First-principles data

We ran r²SCAN+rVV10 on PtTe6 [R-3] and found that its ΔE<sub>f</sub> is -0.12 eV/atom.
When NaLa4GaS8 [I-4] is calculated with r²SCAN+rVV10, the ΔE<sub>f</sub> is -2.00 eV/atom.